Calculated properties

With rev-vdW-DF2, we obtain for SnPt$_{4}$Zr$_{4}$GeSi$_{2}$ [Pm] (remark: doubtful: it includes the strain energy of another functional's geometry) a ΔH$_{f}$ of -1.0 eV atom⁻¹.